Simulation summary

Within r2SCAN+rVV10, cubic BaCl2 in Fm-3m is found to have a K<sub>0</sub> of 34 GPa. As measured, BaCl2 (Pnma) has a bulk modulus of 47.2 GPa.

Within r²SCAN, COY<sub>2</sub> in C2/c is found to have a K<sub>0</sub> of 139 GPa.